Calculated properties

DFT-PBEsol run on CaPbO2S (space group P4mm) finished: mean atomic volume = 18.4 Å³/atom
DFT-PBEsol run on Si4C3Ge (space group I-42m, #121) finished: mean atomic volume = 12.5 Å³/atom
DFT-r2SCAN run on PdRhIn2 (space group Fm-3m, #225) finished: mean atomic volume = 17.0 Å³/atom
r²SCAN+rVV10 run on Pb4SSe2Te (space group P2/m) finished: mean atomic volume = 29.6 Å³/atom